Simulation summary

r2SCAN+rVV10 predicts that CsSrBi (P4/nmm) has a bulk modulus B of 16 GPa.

r²SCAN predicts that paraelectric lithium tantalate has a bulk modulus B of 165 GPa. In the lab, LiTaO3 (R3c) shows a bulk modulus of 124.6 GPa (single crystal, 298 K, constant E, Reuss value from measured single-crystal elastic constants).

PBE gives Al8C3N4 (R-3m) a bulk modulus B of 170 GPa.

PBE gives EuRh3B2 (P6/mmm) a bulk modulus B of 193 GPa.

r²SCAN gives UFeCoSi2 (P4/nmm) (non-spin-polarized) a bulk modulus B of 193 GPa.

PBE predicts that MgZn2-type BaMg2 has a bulk modulus B of 22 GPa.

r²SCAN gives Sc3OsAl3Si2 (P-62m) a bulk modulus B of 118 GPa.

PBE gives ScNiCuGa (F-43m) a bulk modulus B of 117 GPa.

r²SCAN gives CaMgPN3 (Cc) a bulk modulus B of 146 GPa.

r²SCAN gives Ti5Mo5Ge2B4 (I4) a bulk modulus B of 221 GPa.

r2SCAN+rVV10 gives CsTiF4 (P4/mmm) a bulk modulus B of 54 GPa.

r2SCAN+rVV10 predicts that NaAgCrO4 (Cmcm) has a bulk modulus B of 61 GPa.

r²SCAN gives Cr6PtSi (Pm-3) a bulk modulus B of 114 GPa.

r2SCAN+rVV10 gives RbZn4As3 (P4/mmm) a bulk modulus B of 41 GPa.

r²SCAN predicts that YbCdSi (P63/mmc) has a bulk modulus B of 59 GPa.

r2SCAN+rVV10 gives KF3 (I4/mcm) a bulk modulus B of 30 GPa.

PBE gives Nb5B12 (P6/mmm) a bulk modulus B of 265 GPa.

r2SCAN+rVV10 predicts that Hg3CrO6 (P-1) has a bulk modulus B of 54 GPa.

r²SCAN gives Li3B2 (P-6m2) a bulk modulus B of 35 GPa.

r²SCAN gives V3B4 (Immm) a bulk modulus B of 293 GPa.

r²SCAN gives GdAgAu (Imm2) a bulk modulus B of 87 GPa.

r²SCAN predicts that Be2Al3B4 (P-3m1) has a bulk modulus B of 157 GPa.

r²SCAN predicts that K2MgH4 (I4/mmm) has a bulk modulus B of 24 GPa.

r2SCAN+rVV10 gives BaSrPb (Pnma) a bulk modulus B of 25 GPa.